Computed values

Q: What does PET-MAD-S 1.6 (machine-learned potential) give for TiGeSe in P4/nmm?
A: The mean atomic volume is 17 Å³/atom.

Task: estimate the MACE-MPA-0 (machine-learned potential) result for CuAu2Sn4 in C2/m (remark: without LO-TO splitting).
Answer: top zone-centre optical mode 171 cm-1

Q: What does HSE give for BaGa2Se2Te2 in Cccm?
A: The theoretical band gap is 1.9 eV.

Q: What does r2SCAN+D3(BJ) give for N2Se3O in Cc (remark: doubtful)?
A: The E_f is 0.4 eV per atom.

Task: estimate the GGA-PBEsol result for Ga4AlSb2As3 in Imm2.
Answer: E_f -0.2 eV per atom

Task: estimate the N12-SX result for LaMnNP in P4/nmm (+3% equibiaxial strain in (001)).
Answer: theoretical band gap 0.0 eV

Task: estimate the HSE result for Mg6Pd2AlGa in Pmm2 (+0.5% uniaxial strain along [010]).
Answer: electronic density of states near the Fermi level (within about 0.2 eV) 0.301 states/eV per atom and σ (uniaxial, tension positive) 0.445 GPa

Task: estimate the r2SCAN+rVV10+SOC result for SnHg2ZnTe4 in P-4m2.
Answer: E_f -0.2 eV per atom